With DFT-HSE06, we obtain for substitutional Co on the Si site (Co_Si) in zinc-blende SiGe (F-43m) (an ordered alloy, charge -2, spin 3/2, about Td symmetry, nucleus: Co with 4 Ge at 2.36 Å, part of the defect and with the most spin) (remark: transition-metal guests' couplings missed their lab check; the orbital term is left out, and may be large) a one-third of the trace of the ⁵⁹Co hyperfine tensor of -62.2 MHz and an axial part (A∥ − A_iso)/2 of the ⁵⁹Co hyperfine coupling of 0.00 MHz.

Calculations on substitutional Co on the Sn site (Co_Sn) in rutile SnO2 (charge -1, spin 2, about D2h symmetry, nucleus: Co with 6 O at 2.01 to 2.04 Å, part of the defect and with the most spin) with PBEsol on HSE06 geometries (remark: transition-metal guests' couplings missed their lab check; the orbital term is left out, and may be large) yield a one-third of the trace of the ⁵⁹Co hyperfine tensor of -132 MHz and an axial part (A∥ − A_iso)/2 of the ⁵⁹Co hyperfine coupling of 40.3 MHz.